Calculated properties

## Ba2Si3O8 (P21), +0.75% biaxial strain in the (001) plane
PBEsol+D3(BJ) results
electron effective mass: 0.44 m_e

## Al2AuAgS4 (#17)
r²SCAN results
electron effective mass: 0.22 m_e